Within DFT-PBEsol, Cs<sub>2</sub>Te<sub>5</sub> (C2/m) is found to have a theoretical min. direct gap of 0.391 eV.
Y<sub>2</sub>ZnIn (P4/mmm) (-2.4% uniaxial strain along [001]) was studied in HISS, where its lowest zone-center optical phonon frequency (negative if imaginary) equals 109.2 1/cm.